First-principles data

When an ordered alloy with Bi substituting for 1 of 8 P atoms in InP (F-43m, no. 216) (neutral In8P7Bi cell of symmetry F-43m) is calculated with r2SCAN meta-GGA (remark: good to about 1 Å³), the ΔV per Bi atom vs. the undoped host is 22.3 Å3.